First-principles data

Task: estimate the r²SCAN+D3(BJ)-ATM+SOC result for the (100) V5Ge surface (Cmmm) (film 10.3 angstroms in thickness).
Answer: DOS near E_F (about ±0.2 eV) 0.982 states/eV per atom